Computed values

hexagonal GeO2, (Y_{Ge}–N_{O}) defect complex, ground-state configuration in each charge state
functional: HSE06
remark: the pair may not be bound; the supercell may bias an open shell's anisotropy; its two charges lie on unlike sites or axes; a charge isn't stable at this strain; not checked against measurements
(0/-1) charge transition level above the VBM at -2% biaxial strain in the (001) plane: 3.507 eV

wurtzite GaN, (N_{i}–Sc_{Ga}) defect complex, ground-state configuration in each charge state
functional: HSE06
remark: it may have changed its form; not checked against measurements
(0/-1) charge transition level above the VBM at -2% biaxial strain in the (001) plane: 2.194 eV

monoclinic HfO2 (P2_1/c, #14), (Sc_{Hf}–C_{O}) defect complex, ground-state configuration in each charge state
functional: HSE06
remark: the supercell may bias an open shell's anisotropy; its two charges lie on unlike sites or axes; it may have changed its form; not checked against measurements
(+3/+2) charge transition level above the VBM at -2% biaxial strain in the (001) plane: 2.992 eV